DFT results

crystal & case & theory & remark & result \\
\hline
a-Ga-Zn-O (cation ratio Ga:Zn = 1:5) & O atom (bonded to 2 Ga and 1 Zn; 3.64 Å from the defect) at interstitial H (charge -1; as a hydroxyl; nearest metals Zn at 2.5 Å, Zn at 2.5 Å, Zn at 2.6 Å, Zn at 2.6 Å and Zn at 2.9 Å) & r²SCAN & such values missed their lab check; a learned potential made the glass; it may ionize in a larger cell; metals trap two of the electrons, and in HSE06 such forms are almost never as stable as charge +1; includes a lasting rearrangement of the glass & C_Q(¹⁷O) 5.32 MHz; electric-field-gradient (EFG) asymmetry η 0.52 \\
amorphous multicomponent oxide with In, Ga and Zn cations in a mole ratio of 3:1:1 & O atom (bonded to 3 In and 1 Ga; to 3 In and 1 Zn without the defect; 2.94 Å from the defect) at interstitial H (charge -1; as a hydroxyl; nearest metals In at 2.3 Å, Zn at 2.3 Å, Zn at 2.6 Å, In at 2.7 Å and In at 2.8 Å) & LAK on r2SCAN geometries & such values missed their lab check; a learned potential made the glass; it may ionize in a larger cell; metals trap two of the electrons, and in HSE06 such forms are almost never as stable as charge +1 & C_Q(¹⁷O) -2.96 MHz \\